Computed values

According to PBEsol on r2SCAN+rVV10 geometries, a ferroelectric Pca2_1 Hf<sub>0.5</sub>Zr<sub>0.5</sub>O<sub>2</sub>(001) film sandwiched between Mo(110) electrodes under short-circuit conditions (8 cation planes thick, ordered alloy, bcc Mo strained to fit the film, abrupt single-domain model, polarization counted from cubic fluorite, with W in place of all the outermost cations and 1 O added for each outermost cation at its top interface, polarized toward the top interface) (remark: the same calculation in HSE06 missed its lab check) has an electron Schottky barrier height with polarization pointing away from the interface of 1.41 eV, an electron injection barrier at the electrode to which the polarization points of 1.16 eV, a p-type Schottky barrier with polarisation pointing away from the interface of 2.64 eV and a hole Schottky barrier height with polarization pointing toward the interface of 2.89 eV.
According to LDA on r2SCAN+rVV10 geometries, a shorted capacitor of wurtzite Al0.67Sc0.33N (0001) between Pt(111) electrodes (10 cation planes thick, ordered alloy with zigzag chains of the rarer cation, fcc Pt strained to fit the film, abrupt single-domain model) (remark: the same calculation in HSE06 missed its lab check) has an electron Schottky barrier height with polarization pointing away from the interface of 1.53 eV, an electron injection barrier at the electrode to which the polarization points of 1.81 eV, a p-type Schottky barrier with polarisation pointing away from the interface of 1.27 eV and a hole Schottky barrier height with polarization pointing toward the interface of 0.98 eV.
According to HSE06 band edges on the r2SCAN+rVV10 line-up, a ferroelectric Pca2_1 Hf<sub>0.5</sub>Zr<sub>0.5</sub>O<sub>2</sub>(111) film sandwiched between Ru(0001) electrodes under short-circuit conditions (t<sub>FE</sub> = 6 cation layers, ordered cations, hcp-Ru strained to the FE lattice, abrupt monodomain model, P vs. cubic fluorite) (remark: this method missed its lab check) has an electron Schottky barrier height with polarization pointing away from the interface of 2.24 eV, an electron injection barrier at the electrode to which the polarization points of 2.45 eV, a p-type Schottky barrier with polarisation pointing away from the interface of 3.50 eV and a hole Schottky barrier height with polarization pointing toward the interface of 3.29 eV.